{"compound": "Sr2Ir4InSn3", "space_group": "P-4m2", "method": "r2SCAN", "absolute value of the nuclear quadrupole coupling constant of indium [MHz]": 38.7, "highest zero-field quadrupole resonance frequency of the In nuclei [MHz]": 6.46}
{"compound": "FeRu2O6", "space_group": "P4_2/mnm", "method": "r2SCAN+U", "shortest Ru–O distance [angstrom]": 1.93, "shortest Fe–O distance [angstrom]": 2.00}
{"compound": "Pd2Pt4Au", "space_group": "C2/m", "method": "r2SCAN", "interband contribution to ε2 at 0.5 eV": 202, "interband contribution to ε2 at 0.75 eV": 93, "interband contribution to ε2 at 1 eV": 56, "interband contribution to ε2 at 1.25 eV": 41, "interband contribution to ε2 at 1.5 eV": 31, "interband contribution to ε2 at 2 eV": 19}
{"compound": "BaY2TiN4", "space_group": "Cmcm", "method": "r2SCAN", "shear modulus of elasticity [GPa]": 72.0, "Young's modulus (Y) [GPa]": 183, "Poisson's ratio ν": 0.27, "mass density [g/cm³]": 5.45, "incompressibility K [GPa]": 131, "elastic anisotropy index Aᵁ": 0.35}